Simulation summary

Calculations on Ir2GaGe (Pmn21) with DFT-PBEsol yield a magnetic moment per atom of 0.0 μ_B/atom.